1. triclinic LiNb4O8 in P-1: r²SCAN D_calc 5.81 g/cm3, crystal binding energy relative to isolated atoms 6.49 eV atom⁻¹, DOS(EF) 0.157 per eV per atom
2. cubic Pb2Y2O7 in Fd-3m: r²SCAN D_calc 7.71 g/cm3, signed distance to the hull of all other phases (positive above) -35 meV/atom, crystal binding energy relative to isolated atoms 5.39 eV atom⁻¹